Calculated properties

crystal & system & functional & remark & initial-state chemical shift of the In 1s binding energy from its mean in the defect-free film [eV] & In 1s binding energy shift in the initial-state approximation, relative to the same atom without the defect [eV] \\
\hline
amorphous InGaZnO4 (cooled at 270 K/ps) & In atom (bonded to 4 O and 1 H; to 5 O without the defect; 2.32 Å from the defect) at an O vacancy holding one H (charge +1; as H on metal; the missing O was bonded to 2 In and 1 Ga; nearest metals Ga at 1.9 Å, In at 2.3 Å, In at 2.6 Å, Zn at 2.8 Å and In at 3.1 Å) & r2SCAN & not checked against measurements; a learned potential made the glass; without the cell's charged background, about 0.2 eV higher per unit of positive charge; with the core hole its sign may differ & 0.61 & 0.46 \\